Calculated properties

crystal, system, method, remark, anion vertical detachment energy [eV]
gaseous ZrCl(NH2)3, name: triamidochlorozirconium, PBE0-D3(BJ)//ωB97X-D3(BJ), not checked against measurements; the ion is at best metastable, 0.93